First-principles data

Calculations on a gain peak (mostly the antisymmetric C-H stretch of CH3 bonded to Si; the higher in wavenumber of 2 such) in the infrared difference spectrum (after less before, reacting groups only, field normal to the surface, 20 cm-1 line width) of the step O-H* + SiMe2(NMe2)2 → O-SiMe2(NMe2)* + HNMe2 on hydroxylated α-Al2O3(0001), with 15.3 bridging OH per nm² (1.4 nm² cell) with r²SCAN+rVV10 (remark: not checked against measurements; the product may have lower forms) yield an IR intensity gain per cell, expressed as a single line of equal peak height of 2.8 km/mol.

With r²SCAN ΔSCF on r²SCAN+rVV10 geometries, we obtain for a surface O atom (bonded to 3 Zr; 1.2 Å below the surface's top heavy atom; one of 9 alike) of OH-terminated m-ZrO2(-111) (4.5 bridging OH nm⁻²) (remark: its lab check passed, but had no case like this) an O 1s XPS binding energy on the vacuum scale with single-line experimental calibration of 534.07 eV, a binding energy offset of the oxygen 1s photoemission peak from the substrate's own peak of -0.59 eV, an initial-state O 1s chemical shift referenced to the substrate signal of -0.53 eV and a screening component of the substrate-referenced oxygen 1s binding-energy shift of -0.06 eV.

Calculations on a 2-atom Mn cluster on α-cristobalite SiO2(101) with 4.9 single silanols per nm² (lowest form found, unreacted with the surface) with GGA-PBEsol (remark: the same calculation in r2SCAN+rVV10 missed its lab check) yield an energy per atom to break the cluster up completely into isolated adatoms on the surface of 0.34 eV, a binding energy of one atom to the rest of the adsorbed cluster, relative to an isolated adatom (positive if bound) of 0.68 eV and an Eb/n relative to isolated gas-phase atoms (positive = bound) of 0.82 eV.

Calculations on the gas-phase dissociation AlMeF2 → AlF2 + CH3 with CCSD(T)//ωB97X-D3(BJ) (remark: not checked against measurements) yield a 0 K bond dissociation energy of 3.62 eV.